Computed values

With r2SCAN, we obtain for Ba₄InO(001) surface [I4₁/a] (film thickness 9.0 Å) a workfunction of 2.01 eV.
Calculations on a neutral Cu-site vacancy in ScTiCu₄Al₂ [Fddd] (32-atom cell, chemical potentials of the pure elements) with PBEsol yield a defect formation energy of 0.93 eV.
Calculations on Ag substituting for Ga in FeCo2Ga [Fm-3m] (1 in 8) with PBEsol+DMFT yield a maximum long-time d-shell magnetic moment in the paramagnetic phase of 2.617 μ_B and a highest instantaneous on-site magnetic moment of the d electrons of 2.813 μ_B.
Calculations on La₂AuZnSi₂(112̄0) surface [P6̄m2] (film thickness 10.6 Å) with r2SCAN yield a workfunction of 3.61 eV.
With r2SCAN, we obtain for GdSeO₃Cl(010) surface [Pnma] (film thickness 3.5 Å) a calculated E_g of 4.06 eV.
With HSE06, we obtain for a neutral Zr interstitial in ZrNiSi [Imm2] (24-atom cell, chemical potentials of the pure elements) (remark: doubtful: it includes the strain energy of another functional's geometry) a defect formation energy of 4.23 eV.
Calculations on La2Pd6Al [P-3m1] with r2SCAN yield a volume per atom of 19.0 Å3/atom.
Calculations on Rh₄NiIn₅(110) surface [P4/mmm] (film thickness 8.8 Å) with PBEsol yield a γ_surf of 1.30 J/m^2.
Calculations on Ti₃MoRh₂(110) surface [P4/mmm] (film thickness 6.6 Å) with LDA (remark: doubtful: it includes the strain energy of another functional's geometry) yield a γ_surf of 2.63 J/m^2.
With MACE-MPA-0 (machine-learned potential), we obtain for W₇Cr₆(101̄1) surface [R3̄m] (film thickness 4.1 Å) a γ_surf of 2.99 J/m^2.
Calculations on Te substituting for P (site 1 of 5) in GaAl5P5As [Pm] (1 in 10) with HSE06 yield a calculated widest gap in the density of states around E_F of 1.618 eV and a calculated energy gap between occupied and unoccupied states of 0.000 eV.
Calculations on Fe₂Pt₂Pd₅(010) surface [C2/m] (film thickness 7.6 Å) with HISS (remark: doubtful: the cells may be in different spin or electronic states, so their differences needn't come from the stated change) yield a density of states within about 0.2 eV of the Fermi energy of 0.351 states/eV per atom, a spin polarisation near the Fermi level of -40.71 % and a highest spin magnetic moment among all atomic sites of 3.620 μ_B.